formula; case; method; remark; passivation energy E_pass with N2 and H2 molecules as atom reservoirs, negative for exothermic, at mid-gap EF of amorphous ZrO2 [eV]; passivation reaction energy ΔE (reactant NH3, product H2, negative if exothermic), EF at amorphous ZrO2 midgap [eV]
an O vacancy with added NH near the interface of amorphous ZrO2 on amorphous Al2O3; 0.1 Å into the amorphous Al2O3 from interface 1; HSE; "one site in one model; includes a wider rearrangement of the stack; a lower structure may be missing; not checked against measurements"; -0.21; 0.90